According to rev-vdW-DF2, the reaction Ru(dmbd)(CO)3* + O* → Ru(CH3C(CH2)C(CH2)CH2)(CO)3* + OH* on Ru(10-15) (dmbd: 2,3-dimethylbutadiene) (remark: the barrier may be too low, as DFT didn't follow the whole path; a much lower path may exist) has a C-H distance in the transition state (breaking bond) of 1.68 Å, a H-O distance in the transition state (forming bond) of 1.06 Å, a magnitude of the transition state's imaginary frequency (rigid slab) of 159 cm-1, a net Bader charge on the adsorbate in the transition state of -2.06 e and a zero-point correction to the forward barrier of -0.10 eV. At the rev-vdW-DF2 level, the reaction Rh(EtCp)(chd)* + O* → Rh(cyclo[C(CHCH3)CHCHCHCH])(chd)* + OH* on Rh(211) (chd: 1,3-cyclohexadiene) shows a C-H distance in the transition state (breaking bond) of 1.47 Å, a H-O distance in the transition state (forming bond) of 1.12 Å, a magnitude of the transition state's imaginary frequency (rigid slab) of 857 cm-1, a net Bader charge on the adsorbate in the transition state of -0.37 e and a zero-point correction to the forward barrier of -0.02 eV.